formula, space group, method, remark, energy relative to the WC type structure [meV/atom]
VN, P63mc, LDA, doubtful: it includes the strain energy of another functional's geometry, 466.9
δ-niobium nitride, -, GGA-PBEsol, doubtful: it includes the strain energy of another functional's geometry, 163.4